First-principles data

| Crystal | System | Theory | Remark | C_Q(¹⁷O) [MHz] |
|---|---|---|---|---|
| amorphous In₂O₃ | O atom (bonded to 4 In; 3.34 Å from the defect) at interstitial H (charge -1; as a hydroxyl; nearest metals In at 2.4 Å, In at 2.5 Å, In at 2.7 Å, In at 2.9 Å and In at 2.9 Å) | HSE06 on r2SCAN geometries | such values missed their lab check; a learned potential made the glass; it may ionize in a larger cell; metals trap two of the electrons, and in HSE06 such forms are almost never as stable as charge +1; includes a lasting rearrangement of the glass | 1.91 |